Simulation summary

[r2SCAN on r2SCAN+rVV10 geometries] isolated slab with 6 metal-atom layers built from bulk P21/c Hf0.5Zr0.5O2 in the (010) orientation, Hf and Zr occupying alternate planes, O adatoms in a peroxide configuration, 2 per side per 27 Å² surface cell (remark: not checked against measurements): surface energy γ (mean of both faces, relative to the crystal and free O2 at 0 K) = 1.54 J/m², energy with respect to the bulk monoclinic (P21/c) phase and isolated O2 at 0 K = 426.9 meV per cation, ΔE per O added as peroxide (from bare film + O2, ΔE < 0 favourable) = 0.067 eV, abs. face-to-face vacuum-level offset = 0.02 eV
[PBEsol on r2SCAN+rVV10 geometries] isolated slab with 8 metal-atom layers built from bulk P21/c HfO2 in the (011) orientation, 1 O replaced by 2 F apiece on each surface per 37 Å² cell (remark: not checked against measurements): surface energy γ (mean of both faces, relative to the crystal and free HF and H2O at 0 K) = 0.28 J/m², formation energy relative to bulk monoclinic P21/c and gas-phase HF and H2O at 0 K = 81.6 meV per cation, reaction energy ΔE_r of the pristine film with HF, releasing H2O, per O replaced by 2 F (negative if favourable) = -3.149 eV, abs. face-to-face vacuum-level offset = 0.00 eV
[LDA on r2SCAN+rVV10 geometries] a free-standing (001) film of 6 cation layers cut from brookite (Pbca) TiO2, indexed on a 9.2 × 5.4 × 5.1 Å cell, at -2% biaxial strain, bare (remark: not checked against measurements): surface energy γ (mean of both faces, relative to the equally strained crystal) = 1.33 J/m², abs. face-to-face vacuum-level offset = 0.00 eV
[LDA on r2SCAN+rVV10 geometries] slab model of the orthorhombic Pca21 ZrO2 (110) surface (free-standing, 8 cation layers), c as the polar axis, biaxial strain of +3%, no adsorbates (remark: not checked against measurements): surface energy γ (mean of both faces, relative to the equally strained crystal) = 1.58 J/m², energy above the unstrained bulk P21/c phase = 647.6 meV per cation, E_bulk(parent crystal, same strain) − E_bulk(monoclinic P21/c, unstrained) = 161.1 meV per cation, abs. face-to-face vacuum-level offset = 0.00 eV